Computed values

crystal; case; functional; remark; ¹⁷O C_Q [MHz]; asymmetry parameter η of the electric field gradient tensor
amorphous InGaZnO₄ with a low mass density of 4.75 g cm⁻³; "O atom (bonded to 2 In and 1 Ga; 2.99 Å from the defect) at an O vacancy holding one H (charge -1; as H on metal; the missing O was bonded to 2 In and 1 Zn; nearest metals Zn at 1.8 Å, In at 2.3 Å, In at 2.3 Å, Ga at 3.2 Å and Ga at 3.7 Å)"; r2SCAN; "such values missed their lab check; a learned potential made the glass; metals trap two of the electrons, and in HSE06 such forms are almost never as stable as charge +1"; 5.50; 0.21